{"formula": "BeCdSn2P4", "sg": "I-4", "case": "(110) face", "xc": "band alignment in G0W0 (on r²SCAN's bands)", "electron affinity by G0W0 at the most stable face [eV]": 4.30}
{"formula": "Ba2Sn3O8", "sg": "C2/m", "case": "(100) surface", "xc": "G₀W₀@r²SCAN, with the vacuum from r²SCAN", "electron affinity by G0W0 at the most stable face [eV]": 0.12, "ionisation energy by G0W0 at the most stable face [eV]": 4.55}
{"formula": "trilead diarsenate", "sg": "P2_1/c", "case": "(100) face", "xc": "G₀W₀@r²SCAN, with the vacuum from r²SCAN", "electron affinity by G0W0 at the most stable face [eV]": 1.63, "ionisation energy by G0W0 at the most stable face [eV]": 7.02}
{"formula": "SrLa2O4", "sg": "Pnma", "case": "(001) face", "xc": "G₀W₀@r²SCAN, with the vacuum from r²SCAN", "electron affinity by G0W0 at the most stable face [eV]": 1.15, "ionisation energy by G0W0 at the most stable face [eV]": 6.42}
{"formula": "ScAlN2", "sg": "Pmc2_1", "case": "(110) face", "xc": "G₀W₀@r²SCAN, with the vacuum from r²SCAN", "electron affinity by G0W0 at the most stable face [eV]": 0.98, "ionisation energy by G0W0 at the most stable face [eV]": 5.48}
{"formula": "SrLaInO4", "sg": "Pca21", "case": "(100) surface", "xc": "G₀W₀@r²SCAN, with the vacuum from r²SCAN", "remark": "about 1.4 eV more on a face of like energy", "electron affinity by G0W0 at the most stable face [eV]": 0.60, "ionisation energy by G0W0 at the most stable face [eV]": 5.41}
{"formula": "Sc2Ti2O7", "sg": "Fd-3m", "case": "(110) face", "xc": "band alignment in G0W0 (on r²SCAN's bands)", "remark": "a learned potential puts a cut that couldn't be used 0.69 J/m² lower; the crystal distorts in a learned potential", "electron affinity by G0W0 at the most stable face [eV]": 1.98}
{"formula": "Zn2TaN3", "sg": "Cmc21", "case": "(100) surface", "xc": "G₀W₀@r²SCAN, with the vacuum from r²SCAN", "electron affinity by G0W0 at the most stable face [eV]": 3.02, "ionisation energy by G0W0 at the most stable face [eV]": 6.66}
{"formula": "Mg5ZnO6", "sg": "C2/m", "case": "(10-1) face", "xc": "G₀W₀@r²SCAN, with the vacuum from r²SCAN", "electron affinity by G0W0 at the most stable face [eV]": 0.11}
{"formula": "Ca2ZnGe2O7", "sg": "P-421m", "case": "(001) surface", "xc": "G₀W₀@r²SCAN, with the vacuum from r²SCAN", "remark": "about 3.4 eV more on a face of like energy; a learned potential puts a cut that couldn't be used 0.15 J/m² lower; the crystal distorts in a learned potential", "electron affinity by G0W0 at the most stable face [eV]": -0.26, "ionisation energy by G0W0 at the most stable face [eV]": 5.71}
{"formula": "Ga2GeO5", "sg": "Pnnm", "case": "(110) face", "xc": "band alignment in G0W0 (on r²SCAN's bands)", "electron affinity by G0W0 at the most stable face [eV]": 5.50}
{"formula": "defect chalcopyrite ZnGa2Te4", "sg": "I-4", "case": "(102) surface", "xc": "band alignment in G0W0 (on r²SCAN's bands)", "electron affinity by G0W0 at the most stable face [eV]": 4.14}
{"formula": "tetragonal barium tungstate", "case": "(001) face", "xc": "band alignment in G0W0 (on r²SCAN's bands)", "electron affinity by G0W0 at the most stable face [eV]": 1.30}
{"formula": "α-SrSiO3", "sg": "C2/c", "case": "(10-1) surface", "xc": "G₀W₀@r²SCAN, with the vacuum from r²SCAN", "electron affinity by G0W0 at the most stable face [eV]": 1.31, "ionisation energy by G0W0 at the most stable face [eV]": 9.15}
{"formula": "BaSi6N8", "sg": "Imm2", "case": "(110) face", "xc": "G₀W₀@r²SCAN, with the vacuum from r²SCAN", "electron affinity by G0W0 at the most stable face [eV]": 0.08, "ionisation energy by G0W0 at the most stable face [eV]": 5.31}
{"formula": "Bi3SbO7", "sg": "P-1", "case": "(110) face", "xc": "G₀W₀@r²SCAN, with the vacuum from r²SCAN", "electron affinity by G0W0 at the most stable face [eV]": 1.86, "ionisation energy by G0W0 at the most stable face [eV]": 5.71}
{"formula": "Al8GeO14", "sg": "Pmc21", "case": "(100) surface", "xc": "G₀W₀@r²SCAN, with the vacuum from r²SCAN", "remark": "a learned potential puts a cut that couldn't be used 0.81 J/m² lower", "electron affinity by G0W0 at the most stable face [eV]": 2.85, "ionisation energy by G0W0 at the most stable face [eV]": 8.36}